Calculated properties

At the r2SCAN+rVV10 level, Cu substituting for Sn in 2H-SnS2 (P-3m1) (1 in 9) shows a net μ_spin per cell of 1 Bohr magnetons and a maximum local spin moment of 0.293 Bohr magnetons.

According to r²SCAN, Pt substituting for Cd in zinc-blende CdTe (F-43m) (1 in 16) (remark: doubtful) has a net μ_spin per cell of 0.248 Bohr magnetons and a maximum local spin moment of 0.088 Bohr magnetons.

According to B3LYP, neutral Li in an interstitial position in AlVO₄ (P2/c, No. 13) (24-atom supercell) has a net μ_spin per cell of 1 Bohr magnetons and a maximum local spin moment of 0.700 Bohr magnetons.

According to r2SCAN+D3(BJ), a neutral N interstitial in YScN₂ (R3m, No. 160) (48-atom supercell) has a net μ_spin per cell of 1 Bohr magnetons.

At the LDA level, a neutral Pb-on-Se antisite defect (next to 3 Pb) in a sheet of PbSnSe₂ (36-atom supercell) (remark: doubtful) shows a net μ_spin per cell of 0.141 Bohr magnetons and a maximum local spin moment of 0.008 Bohr magnetons.

At the r2SCAN+D3(BJ)-ATM level, a Te substitutional on Y in scheelite-type YVO₄ (1 of 4 replaced) shows a net μ_spin per cell of 1 Bohr magnetons and a maximum local spin moment of 0.759 Bohr magnetons.

According to PBEsol, a neutral N vacancy in a sheet of CuC3NH4I (40-atom cell) (remark: doubtful: the moment doesn't fit the electron count, so bands are partly filled on this k-mesh) has a net μ_spin per cell of 0.776 Bohr magnetons and a maximum local spin moment of 0.088 Bohr magnetons.

According to PBEsol, a Na substitutional on Zr in m-ZrO₂ (1 of 8 replaced) has a net μ_spin per cell of 3 Bohr magnetons and a maximum local spin moment of 0.687 Bohr magnetons.

According to HISS, a neutral O interstitial in MnNi14As (P4/mmm) (32-atom cell) has a net μ_spin per cell of 30.72 Bohr magnetons and a maximum local spin moment of 4.262 Bohr magnetons.

At the r²SCAN level, N substituting for O (next to 2 Pb) in K2PbO3 (Cmc21) (1 in 18) shows a net μ_spin per cell of 1 Bohr magnetons and a maximum local spin moment of 0.854 Bohr magnetons.

According to PBEsol, an O substitutional on N (site 2 of 6) in ScGaAl₄N₆ (P3m1, No. 156) (1 of 24 replaced) (remark: doubtful: the moment doesn't fit the electron count, so bands are partly filled on this k-mesh) has a net μ_spin per cell of 0.875 Bohr magnetons and a maximum local spin moment of 0.140 Bohr magnetons.

At the HSE06 level, a Cl substitutional on F in FrRhF₆ (R3̄, No. 148) (1 of 18 replaced) shows a net μ_spin per cell of 6 Bohr magnetons and a maximum local spin moment of 1.185 Bohr magnetons.

According to r2SCAN+rVV10, a neutral missing O atom (2-fold site) in CuTi₂O₅ (C2/c, No. 15) (32-atom supercell) has a net μ_spin per cell of 0.000 Bohr magnetons and a maximum local spin moment of 0.608 Bohr magnetons.

At the LDA+U level, a Zn substitutional on B in a sheet of UB₂O₆ (1 of 6 replaced) shows a net μ_spin per cell of 1 Bohr magnetons and a maximum local spin moment of 0.273 Bohr magnetons.

At the r2SCAN+rVV10 level, Hf substituting for La (site 1 of 3) in La3BiO3 (C2/m) (1 in 18) shows a net μ_spin per cell of 1 Bohr magnetons and a maximum local spin moment of 0.039 Bohr magnetons.

At the PBEsol level, Pb substituting for Al (site 1 of 2) in Ga3AlP4 (P3m1) (1 in 6) (remark: doubtful) shows a net μ_spin per cell of 0.114 Bohr magnetons and a maximum local spin moment of 0.014 Bohr magnetons.

At the sX-LDA level, a neutral missing O atom (site 5 of 5) in AgSe₂O₅ (P1̄, No. 2) (32-atom supercell) shows a net μ_spin per cell of 0.000 Bohr magnetons and a maximum local spin moment of 0.364 Bohr magnetons.

According to PBEsol, Hf substituting for Ho in HoBi2O4Cl (P4/mmm) (1 in 4) (remark: doubtful) has a net μ_spin per cell of 11.29 Bohr magnetons and a maximum local spin moment of 3.732 Bohr magnetons.

According to MS-B86bl, a neutral missing Sb atom in Al₇P₄Sb₃ (R3, No. 146) (42-atom supercell) has a net μ_spin per cell of 0.995 Bohr magnetons and a maximum local spin moment of 0.079 Bohr magnetons.

According to SCAN, Zr substituting for Mg in MgCN2 (R-3m) (1 in 16) has a net μ_spin per cell of 2 Bohr magnetons and a maximum local spin moment of 1.058 Bohr magnetons.

At the r2SCAN+rVV10 level, a neutral missing P atom in LaCrP₂O₈ (P3̄, No. 147) (36-atom supercell) shows a net μ_spin per cell of 4 Bohr magnetons and a maximum local spin moment of 1.234 Bohr magnetons.

According to HSE06, a H substitutional on N in epsilon-Mn₄N (1 of 7 replaced) has a net μ_spin per cell of 105.7 Bohr magnetons and a maximum local spin moment of 4.118 Bohr magnetons.

At the r²SCAN level, N substituting for O (4-fold site) in La2Ni2O5 (C2/c) (1 in 20) shows a net μ_spin per cell of 7.01 Bohr magnetons and a maximum local spin moment of 1.549 Bohr magnetons.

According to LDA, a neutral missing Ti atom (site 2 of 3) in Rb₂Ti₆O₁₃ (C2/m, No. 12) (42-atom supercell) has a net μ_spin per cell of 4 Bohr magnetons and a maximum local spin moment of 1.441 Bohr magnetons.

According to r2SCAN+D3(BJ), an As substitutional on O (site 4 of 4) in Na₂MgH₄S₂O₈ (P1̄, No. 2) (1 of 16 replaced) has a net μ_spin per cell of 1 Bohr magnetons and a maximum local spin moment of 0.347 Bohr magnetons.

According to r²SCAN, a neutral missing Zn atom (site 1 of 6) in MgZn₆O₇ (R3m, No. 160) (42-atom supercell) has a net μ_spin per cell of 1.966 Bohr magnetons and a maximum local spin moment of 0.363 Bohr magnetons.

At the PBEsol+SOC level, an In substitutional on Zn in SrZnCl₄ (C2/c, No. 15) (1 of 4 replaced) shows a net μ_spin per cell of 1 Bohr magnetons, a maximum local spin moment of 0.365 Bohr magnetons and a maximum on-site orbital magnetic moment (absolute value) of 0.001 Bohr magnetons.

At the PBEsol level, a Pb substitutional on Tl (site 1 of 2) in NaTl₂BiI₆ (R3, No. 146) (Pb doping level: 25%) shows a net μ_spin per cell of 1 Bohr magnetons and a maximum local spin moment of 0.351 Bohr magnetons.

According to PBEsol+U, Ag substituting for Fe in LiLa2FeO6 (R-3) (1 in 4) (remark: not the ground state) has a net μ_spin per cell of 9 Bohr magnetons and a maximum local spin moment of 2.817 Bohr magnetons.

At the r2SCAN+rVV10 level, Cl substituting for Se in MgPb2S2Se (P3m1) (1 in 4) (remark: doubtful) shows a net μ_spin per cell of 0.221 Bohr magnetons and a maximum local spin moment of 0.012 Bohr magnetons.

At the DD-RSH-CAM level, a Ca substitutional on Sn in pyrite-type SnO₂ (Pa3̄, No. 205) (1 of 16 replaced) shows a net μ_spin per cell of 2 Bohr magnetons.

At the r²SCAN level, a Co substitutional on Mn in SrMnF₅ (C2/c, No. 15) (1 of 4 replaced) (remark: not the ground state; doubtful: the moment doesn't fit the electron count, so bands are partly filled on this k-mesh) shows a net μ_spin per cell of 15.82 Bohr magnetons and a maximum local spin moment of 3.393 Bohr magnetons.